First-principles data

Crystal, Symmetry, System, Theory, Remark, Result
hexagonal-diamond Ge, P6₃/mmc, -1% uniaxial strain along [1-100], vdW-DF3-opt2, -, strain energy per atom 0.861 meV/atom; uniaxial stress σ (positive in tension) -1.212 GPa
ordered Sc₀.₂₅Ga₀.₂₅Al₀.₅N, Cmmm, "+1.5% uniaxial strain along [100], other dimensions held", PET-OMAD-S (machine-learned potential), -, strain energy per atom 3.160 meV/atom; uniaxial stress σ (positive in tension) 6.958 GPa
TeO₃, R3̄c, "+3% uniaxial strain along [0001], other dimensions held", r2SCAN meta-GGA, -, strain energy per atom 9.443 meV/atom; uniaxial stress σ (positive in tension) 8.625 GPa
ordered Rb₀.₈K₀.₂H, R3̄m, "-3% biaxial strain in the (0001) plane, other dimensions held", r2SCAN meta-GGA, -, strain energy per atom 4.609 meV/atom; average in-plane stress (tensile positive) -1.000 GPa
AlSb, F4̄3m, "-3% uniaxial strain along [111], other dimensions held", PET-OMat-S (machine-learned potential), -, strain energy per atom 8.559 meV/atom; uniaxial stress σ (positive in tension) -3.086 GPa
Sc₂GaN₃, Immm, -1.2% biaxial strain in the (001) plane, DFT (PBEsol), -, strain energy per atom 4.886 meV/atom; average in-plane stress (tensile positive) -5.880 GPa
Ca₃Al₂As₄, C2/c, +1.2% biaxial strain in the (010) plane, PET-MAD-S 1.6 (machine-learned potential), -, strain energy per atom 2.238 meV/atom; average in-plane stress (tensile positive) 1.182 GPa
GaBNP, P3m1, -1.5% biaxial strain in the (10-10) plane, vdW-DF-cx, -, strain energy per atom 7.001 meV/atom; average in-plane stress (tensile positive) -6.368 GPa
CuAu-I ordered In₀.₅Ga₀.₅As, -, "+3% uniaxial strain along [001], other dimensions held", r2SCAN meta-GGA, -, strain energy per atom 6.875 meV/atom; uniaxial stress σ (positive in tension) 2.879 GPa
rock-salt CsF, Fm3̄m, +0.8% uniaxial strain along [001], r2SCAN meta-GGA, -, strain energy per atom 0.128 meV/atom; uniaxial stress σ (positive in tension) 0.356 GPa
Zn₄InGaO₇, P6₃/mmc, "-3.6% biaxial strain in the (11-20) plane, other dimensions held", DFT (PBEsol), doubtful: two programs disagree under PBEsol, strain energy per atom 35.71 meV/atom
ScBiS3, R3c, +0.8% uniaxial strain along [1-100], DFT (PBEsol), -, strain energy per atom 0.284 meV/atom; uniaxial stress σ (positive in tension) 0.491 GPa
ordered Sn₀.₇₅Ge₀.₂₅S₀.₅Se₁.₅, P3m1, +0.8% biaxial strain in the (0001) plane, DFT-LDA, -, strain energy per atom 1.176 meV/atom; average in-plane stress (tensile positive) 0.935 GPa
B2NP, R3m, +1.5% biaxial strain in the (0001) plane, SevenNet-l3i5 (machine-learned potential), -, strain energy per atom 6.270 meV/atom; average in-plane stress (tensile positive) 7.887 GPa
cubic perovskite CsYbCl₃, Pm3̄m, +0.8% uniaxial strain along [110], DFT (PBEsol), -, strain energy per atom 0.186 meV/atom; uniaxial stress σ (positive in tension) 0.287 GPa
MgTe, R3m, +1% biaxial strain in the (0001) plane, r2SCAN meta-GGA, -, strain energy per atom 1.401 meV/atom; average in-plane stress (tensile positive) 0.657 GPa
HfS₂, R3̄m, "+1% uniaxial strain along [0001], other dimensions held", SevenNet-l3i5+D3(BJ) (machine-learned potential), -, strain energy per atom 0.345 meV/atom; uniaxial stress σ (positive in tension) 0.490 GPa
RbScO2, P63/mmc, -1% uniaxial strain along [1-100], MS0, -, strain energy per atom 1.139 meV/atom; uniaxial stress σ (positive in tension) -2.045 GPa
Ba₂AlNbO₆, Fm3̄m, "+3% uniaxial strain along [111], other dimensions held", r2SCAN meta-GGA, -, strain energy per atom 12.06 meV/atom; uniaxial stress σ (positive in tension) 9.860 GPa
titanite-type CaGe₂O₅, C2/c, "+2% biaxial strain in the (001) plane, other dimensions held", DFT (PBEsol), -, strain energy per atom 8.620 meV/atom; average in-plane stress (tensile positive) 5.784 GPa
CaZrHf₂O₇, C2, +2% biaxial strain in the (001) plane, DFT (PBEsol), -, strain energy per atom 6.944 meV/atom; average in-plane stress (tensile positive) 3.592 GPa
D022 VAl₃, I4/mmm, -1.6% uniaxial strain along [100], MACE-MPA-0 (machine-learned potential), -, strain energy per atom 0.990 meV/atom; uniaxial stress σ (positive in tension) -1.413 GPa
CaHOF, R3m, -0.8% biaxial strain in the (0001) plane, SevenNet-l3i5 (machine-learned potential), -, strain energy per atom 0.672 meV/atom; average in-plane stress (tensile positive) -0.977 GPa
wurtzite-stannite MgCu₂SiSe₄, -, -1.2% uniaxial strain along [010], r2SCAN+D3(BJ)-ATM, -, strain energy per atom 0.670 meV/atom; uniaxial stress σ (positive in tension) -0.821 GPa
HgCN2, P21/c, -2.4% uniaxial strain along [001], r2SCAN+rVV10, -, strain energy per atom 0.652 meV/atom; uniaxial stress σ (positive in tension) -0.579 GPa
K₃VO₄, I4̄2m, -2% biaxial strain in the (001) plane, DFT-LDA, -, strain energy per atom 1.895 meV/atom; average in-plane stress (tensile positive) -0.856 GPa
K₃HCl₂, P3̄m1, -1.5% uniaxial strain along [11-20], DFT-LDA, -, strain energy per atom 0.375 meV/atom; uniaxial stress σ (positive in tension) -0.313 GPa
MgZnSe2, R3m, "-3.6% biaxial strain in the (0001) plane, other dimensions held", DFT (PBEsol), -, strain energy per atom 28.85 meV/atom; average in-plane stress (tensile positive) -5.374 GPa
NBrCl, P1̄, "+2.4% biaxial strain in the (100) plane, other dimensions held", rVV10, -, strain energy per atom 2.021 meV/atom; average in-plane stress (tensile positive) 0.461 GPa
AlNbO₄, Cmmm, "+2% biaxial strain in the (100) plane, other dimensions held", r2SCAN meta-GGA, -, strain energy per atom 14.81 meV/atom; average in-plane stress (tensile positive) 11.45 GPa
Li₂Ba₂ZrS₅, C2/m, -0.5% biaxial strain in the (001) plane, WC, -, strain energy per atom 0.403 meV/atom; average in-plane stress (tensile positive) -0.556 GPa
MgSe, P4₂/mnm, "+1.6% biaxial strain in the (100) plane, other dimensions held", rev-vdW-DF2, -, strain energy per atom 3.031 meV/atom; average in-plane stress (tensile positive) 1.423 GPa